DFT results

formula & system & functional & remark & result \\
\hline
wurtzite GaN containing 16.7 at.% gadolinium relative to total cations & (0001) film, ε$_{xx}$ = ε$_{yy}$ = +2%, single SQS cell (Ga$_{40}$Gd$_8$N$_{48}$), lowest unconstrained switching pathway found, 48 f.u. switched & HSE06 on r2SCAN+rVV10 geometries & 4f levels left out & calculated band gap (at the transition state) 2.62 eV \\
polar orthorhombic (Pca21) ZrO2 with Y on 6.25% of the cation sites and Nb on 6.25% of the cation sites & (001) film at +2% biaxial strain, one quasi-random Zr28Y2Nb2O64 cell & GGA-PBEsol & not checked against measurements & calculated band gap (counting any defect levels) 3.19 eV \\
wurtzite GaN co-doped with Mg (8.33% of cation sites) and Ti (8.33% of cation sites) & (0001) film, -2% biaxial strain, one Ga$_{40}$Mg$_4$Ti$_4$N$_{48}$ SQS & GGA-PBEsol & the same calculation in HSE06 missed its lab check & calculated band gap (counting any defect levels) 1.68 eV \\
polar orthorhombic (Pca21) Hf$_{0.5}$Zr$_{0.5}$O$_2$ with Si on 6.25% of the cation sites & (001) film, -2% biaxial strain, Hf$_{15}$Zr$_{15}$Si$_2$O$_{64}$ SQS cell, homogeneous polarization switching with polar and spacer layers interchanged & HSE06 on r2SCAN+rVV10 geometries & - & calculated band gap (at the transition state) 5.87 eV \\